First-principles data

When Al1 As5 Ga2 In2 in #44 ((001)-plane biaxial strain: +2.4%) is calculated with PBEsol, the longest distance from As to its first shell of neighbours is 2.628 Å and the strain normal to the (001) plane is -2.500 %. We ran PBEsol on As1 Mn1 in #62 ((001)-plane biaxial strain: -0.5%) and found that its longest distance from As to its first shell of neighbours is 2.535 Å and its strain normal to the (001) plane is 0.419 %. We ran PBE on In3PAsSb in Cm (+2.25% biaxial strain in the (001) plane) and found that its longest distance from As to its first shell of neighbours is 2.726 Å and its strain normal to the (001) plane is -1.958 %. When As3 In4 N1 in #25 ((010)-plane biaxial strain: +1%) is calculated with LDA, the longest distance from As to its first shell of neighbours is 2.656 Å and the strain normal to the (010) plane is -0.694 %.